DFT results

* CdSnBi₂ [P4/mmm, tetragonal]: RPA@r²SCAN formation enthalpy 0.13 eV per atom
* La₃HgO [Pm-3m, cubic]: r²SCAN formation enthalpy -1.52 eV per atom
* Ni₂AuZn [I4/mmm, tetragonal]: HSE06 (remark: doubtful: it includes the strain energy of another functional's geometry) formation enthalpy -0.04 eV per atom
* Cd8Se3Te5 [P3m1]: MS-PBEl (remark: doubtful: it includes the strain energy of another functional's geometry) formation enthalpy -0.49 eV per atom
* CrPd2Ag6 [C2/m]: vdW-DF-C09 (remark: doubtful: it includes the strain energy of another functional's geometry) formation enthalpy 0.07 eV per atom
* ZrMoSn2S8 [C2/m]: PBEsol formation enthalpy -0.70 eV per atom
* Zn₃CuO₄ [P-43m, cubic]: SevenNet-0 (machine-learned potential) formation enthalpy -1.18 eV per atom
* KLi2IrH6 [P-3m1]: SevenNet-0 (machine-learned potential) formation enthalpy -0.48 eV per atom